Calculated properties

compound	method	shortest interatomic distance to Cu at the equilibrium adsorption site (lowest in energy) [Å]	vertical distance above the outermost atom of the clean surface, at the minimum-energy site [Å]	Bader charge at the most stable site [e]	magnitude of the Hirshfeld atomic spin population N↑ − N↓ of the adatom at the minimum-energy site [μB]
Al/Cu(100) (single adatom, 3% biaxial tensile strain)	r²SCAN+rVV10	2.41	1.53	0.97	0.00